First-principles data

Task: estimate the PET-OMat-S+D3(BJ) (machine-learned potential) result for a (101̄0) slab of In₃AlGa₂N₆ in P31m, #157 (15.2 Å slab).
Answer: surface energy 1.5 J/m2